adsorbate-free Co (0001) facet, surface Co atom (bonded to 2 H and 9 Co; 0.1 Å above the adsorbate-free surface's top heavy atom) beside reacted CoCp2 (split into C10H8Co (on Co) and 2 × H (on Co)), at a coverage of 1.19/nm²
functional: RPBE ΔSCF on r²SCAN+rVV10 geometries
remark: its lab check passed, but had no case like this; its calibration, in a metal, may not carry over; other products may be lower; about the mean of a spin-split line
core-level Co 2p3/2 binding energy (from the Fermi level, calibrated to one measured line): 778.17 eV

clean CoSi2(111) surface with Si–Co–Si trilayer termination, surface Co atom (bonded to 7 Si, and to C of the adsorbate; 1.2 Å below the adsorbate-free surface's top heavy atom) beside intact adsorbed W(CO)6, at a coverage of 0.91/nm²
functional: r²SCAN ΔSCF on r²SCAN+rVV10 geometries
remark: its lab check passed, but had no case like this; partly dissociated, with a bond stretched by over 18%; its calibration, in a metal, may not carry over; at best metastable, as a reacted form is lower
core-level Co 2p3/2 binding energy (from the Fermi level, calibrated to one measured line): 778.58 eV